DFT results

r2SCAN+SOC predicts that Cd incorporated on the Zn sublattice (Cd_Zn) (11-fold site) in Au1 Ir2 Zn4 (Cmmm) (1 out of 16) (remark: doubtful: it includes the strain energy of another functional's geometry) has a substitution energy E_sub of 0.7 eV. r2SCAN gives W incorporated on the Zr sublattice (W_Zr) in S1 Zr1 (I4₁md) (1 out of 18) a substitution energy E_sub of 4.5 eV.